{"compound": "hydroxylated bixbyite Y2O3(111), with 3.1 bridging OH per nm²", "system": "etch step *Y + *OH + HF(g) + HF(g) → *Y-F + HF(g) + H2O(g) (HF turning OH into H2O, with a second HF as the proton's relay), 1.94 nm² cell", "method": "RPBE//r2SCAN+rVV10", "remark": "not checked against measurements; a barrierless path may exist; a higher saddle may lie on the way; the saddle covers only a later part of the step; the saddle may be that of another motion", "activation barrier (from the start of the path) [eV]": 0.11, "transition-state energy (relative to the separated reactants) [eV]": -1.63, "overall barrier (largest rise from any state to a later one, desorption included) [eV]": 1.05}
{"compound": "wurtzite ZnO (0001) slab model (space group P63mc, 7 cation layers, no substrate)", "system": "2×2 cell, with 2 × (OH⁻ added on the positive face and H⁺ added on the negative face), doped with 2 N for O and 1 O vacancy per 36 Å² cell, dopants in the outermost cation layer at the polarization's negative face", "method": "PBEsol on r2SCAN+rVV10 geometries", "remark": "not checked against measurements; sensitive to the arrangement of H", "change on doping in the vacuum-level step (polarization's positive face minus polarization's negative face) [eV]": -0.39}
{"compound": "germanium", "system": "Mn_Ge center, at the measured lattice, charge -1, spin 2, about Cs symmetry, nucleus: Mn with 4 Ge at 2.46 to 2.50 Å, part of the defect and with the most spin", "method": "PBEsol on HSE06 geometries", "net spin on the atom (in its Voronoi cell) [electrons]": 3.929}
{"compound": "the reaction MoF5* → MoF4* + F* on Si-terminated Mo3Si(110) precovered with 14.8 H per nm²", "system": "1.35 nm² cell", "method": "harmonic transition-state theory on optB88-vdW//rev-vdW-DF2", "remark": "the same calculation in rev-vdW-DF2 missed its lab check on clean surfaces' barriers; the layer rearranges into a higher form than its reference, and a lower one may exist; it may split as it lands; may be too fast, as any rise to the separated fragments isn't counted; further bonds break past the saddle", "log10 of the forward rate constant in s⁻¹ (200 °C)": 8.3, "log10 of the forward rate constant in s⁻¹ (300 °C)": 9.2, "log10 of the forward rate constant in s⁻¹ (400 °C)": 9.8}